DFT results

Compound; Case; Theory; Remark; C 1s core-level binding energy (CLBE, from the surface's pre-adsorption vacuum level, aligned to one measured peak) [eV]
OH-terminated α-cristobalite SiO2(101) bearing 4.9 single Si–OH groups per square nanometer; "C atom (in C3H11HfO3Si; bonded to 3 H and Si; one of 3 alike) of the adsorbed product of the step Hf-O-H* + SiMe3(NMe2) → Hf-O-SiMe3* + HNMe2 (earlier: HfCl4 binds at O-H and loses Cl as HCl, then H2O replaces the grafted group's Cl with OH, releasing HCl (three times)), θ = 0.61 nm⁻²"; r2SCAN ΔSCF on r2SCAN+rVV10 geometries; "its lab check passed, but had no case like this; the product may have lower forms"; 289.67